Computed values

At the PW91 level, Si2GeO6 (C2) (remark: doubtful: it includes the strain energy of another functional's geometry) shows an energy of mixing from SiO2 and GeO2 in the P3221 structure of 13.51 meV/atom.